Simulation summary

In experiments on Pd (Fm-3m), the plasma energy is 5.5 eV.
Task: estimate the DFT (PBEsol) result for Pd (Fm-3m).
Answer: direction-averaged Drude plasma frequency 7.090 eV and product of resistivity and electron mean free path, averaged over directions 4.269 10⁻¹⁶ Ω m²